DFT results

| compound | space group | case | theory | remark | result |
|---|---|---|---|---|---|
| Sn3Ge2Se10 | C2/m | - | rVV10 | - | density of states N(E) averaged over approximately EF ± 0.4 eV 0.358 states/eV per atom; Voigt–Reuss–Hill shear modulus 14.91 GPa; E_VRH 39.35 GPa; polycrystalline Poisson's ratio ν (Hill average) 0.320 |
| CaMgScIn | F-43m | - | SOGGA | - | density of states N(E) averaged over approximately EF ± 0.4 eV 0.702 states/eV per atom |
| LaRh3Ga2 | P6/mmm | Sr substituting for La, 1 in 6 | GGA-PBEsol | - | density of states N(E) averaged over approximately EF ± 0.4 eV 0.510 states/eV per atom |
| Ca2ZnGa4Al3 | P-4m2 | - | r²SCAN | - | density of states N(E) averaged over approximately EF ± 0.4 eV 0.210 states/eV per atom |
| Ag3SiTe4 | Pmn21 | neutral Ag vacancy (site 1 of 2), 32-atom cell | rMS-RPBEl | - | density of states N(E) averaged over approximately EF ± 0.4 eV 0.561 states/eV per atom |
| AcMnOTe2 | C2/m | neutral Ac interstitial, 30-atom cell | GGA-PBEsol | not the ground state | density of states N(E) averaged over approximately EF ± 0.4 eV 0.518 states/eV per atom; spin polarization near the Fermi level -16.27 %; net magnetic moment of the simulation cell (spin only) 23.14 μ_B; maximum site-projected spin moment 3.778 μ_B |
| NbMo4Pt2Cu | P-4m2 | Mn at the Cu position (MnCu), 1 out of 4 | GGA-PBEsol | - | density of states N(E) averaged over approximately EF ± 0.4 eV 0.819 states/eV per atom; spin polarization near the Fermi level -1.10 %; net magnetic moment of the simulation cell (spin only) 2.332 μ_B; maximum site-projected spin moment 2.215 μ_B |
| BaPtAl2 | R3m | neutral Ba vacancy, 32-atom cell | v2-sregTM | - | density of states N(E) averaged over approximately EF ± 0.4 eV 0.578 states/eV per atom |
| Sc2Zr2Ag | I4/mmm | neutral antisite Sc on the Zr sublattice (ScZr), supercell of 25 atoms | HSE12s | - | density of states N(E) averaged over approximately EF ± 0.4 eV 1.053 states/eV per atom |
| LaYRu2Si2 | P4mm | Ti at the Y position (TiY), 1 out of 4 | r²SCAN | - | density of states N(E) averaged over approximately EF ± 0.4 eV 0.576 states/eV per atom |
| Sc2IrO6 | P42/mnm | neutral antisite Sc on the Ir sublattice (ScIr), supercell of 36 atoms | r²SCAN+rVV10 | doubtful: the average over energy may be far from the value at the Fermi level itself, and can even change the other way | density of states N(E) averaged over approximately EF ± 0.4 eV 0.489 states/eV per atom |
| Pt11Al5 | P2/m | neutral Pt vacancy (site 5 of 7), 32-atom cell | mBEEF | - | density of states N(E) averaged over approximately EF ± 0.4 eV 0.357 states/eV per atom |
| Ca2Pd6Ga | C2/m | - | GGA-PBEsol | - | density of states N(E) averaged over approximately EF ± 0.4 eV 0.405 states/eV per atom; Voigt–Reuss–Hill shear modulus 37.22 GPa; E_VRH 100.8 GPa; polycrystalline Poisson's ratio ν (Hill average) 0.354; speed of sound (longitudinal, polycrystalline) 4.465 km/s; vt (polycrystal) 2.124 km/s |
| LaAl2Si2 | P-3m1 | - | HSE | - | density of states N(E) averaged over approximately EF ± 0.4 eV 0.284 states/eV per atom |
| Pt2Cu3Zn3 | Pmmm | neutral Zn vacancy (site 2 of 3), 32-atom cell | TM | - | density of states N(E) averaged over approximately EF ± 0.4 eV 0.276 states/eV per atom |
| Zr2Ta3Ge4 | P21/c | - | BEEF-vdW | - | density of states N(E) averaged over approximately EF ± 0.4 eV 0.372 states/eV per atom |